r2SCAN+U gives the (100) facet of Mg2V3O8 (C2/m) (Mg-terminated, with 2 O beneath) a calculated surface band gap of 0.86 eV.

r2SCAN gives the (100) facet of Y-123 (yttrium barium cuprate) (Cu3O5-terminated, with Ba2YO2 beneath) a work function of 6.28 eV. Experimentally, Ba2YCu3O7 (Pmmm) has a work function of 6.1 eV (approximate).

r2SCAN predicts that the (001) facet of Ca2Al3Si4 (Cmc21) (Ca-terminated, with 2 Si beneath) has a work function of 2.60 eV.

DD-RSH-CAM predicts that a selenium monovacancy (VSe) in Ba6Te3SeS2 (C2/m) (remark: further charges may be stable) has a trap level Et − Ev (+2/+1) of 1.48 eV, a trap depth Ec − Et (+2/+1) of 1.40 eV, a trap level Et − Ev (+1/0) of 2.55 eV and a trap depth Ec − Et (+1/0) of 0.33 eV.

r2SCAN+rVV10 gives the (010) facet of Ca3Au2Bi2 (Cmmm) (terminated by half a layer of Bi, with Ca beneath) a γ_avg of 0.83 J/m^2 and a directionally averaged mean tensile surface stress f of 0.2 N/m.

r2SCAN+rVV10 predicts that the (010) facet of Sb17S27 (P1) (Sb-terminated, with S and S beneath) has a work function of 4.93 eV.

HSE06 predicts that a sulfur interstitial (S_i) in InGaS3 (Cmc21) has a trap level Et − Ev (+2/+1) of 0.69 eV, a trap depth Ec − Et (+2/+1) of 2.08 eV, a trap level Et − Ev (+1/0) of 0.92 eV, a trap depth Ec − Et (+1/0) of 1.85 eV, a trap level Et − Ev (0/-2) of 2.62 eV and a trap depth Ec − Et (0/-2) of 0.15 eV.

r2SCAN gives the gallium–zinc complex (GaAl–ZnAl) in sapphire (aluminium oxide) (remark: some electrons of Ga_Al–Zn_Al(-3) may be the host's own) a trap level Et − Ev (-1/-3) of 7.09 eV.

r2SCAN with HSE06 band edges predicts that substitutional promethium on the silver site (PmAg) in AgZn3GaS5 (P1) (Wyckoff position 1a (0, 0, 0)) (remark: further charges may be stable) has a number of unpaired electrons outside 4f shells in charge state +2 of 0.00, a number of unpaired electrons outside 4f shells in charge state +1 of 1 and a number of unpaired electrons outside 4f shells in charge state 0 of 0.00.

HSE06 predicts that the calcium–indium complex (CaHf–InHf) in m-hafnium dioxide has a metastable trap level Et − Ev (-2/-3) of 1.23 eV and a metastable trap depth Ec − Et (-2/-3) of 4.46 eV.

r2SCAN predicts that interstitial Ga in wurtzite GaN (P63mc) has a trap level Et − Ev (+3/+2) of 1.33 eV and a trap level Et − Ev (+2/+1) of 1.51 eV.

PBE0 predicts that the beryllium–vacancy complex (BeB–VB) in h-boron nitride (remark: Be_B–v_B can rearrange into a lower defect; v_B can rearrange into a lower defect) has a pairing energy (Be_B^-1 + V_B^0 ⇌ (Be_B-V_B)^-1, positive means attraction) of 1.19 eV and a pairing energy (Be_B^-1 + V_B^-1 ⇌ (Be_B-V_B)^-2, positive means attraction) of -0.32 eV.